DFT results

DFT (PBEsol) predicts that the (010) surface of In2AlAs2Sb (Imm2) (4.3 Å film) has an average nearest-neighbor distance of 2.562 angstrom, a distance between the top and bottom atomic planes of the slab of 4.235 angstrom and a shortest interatomic contact of 2.507 angstrom.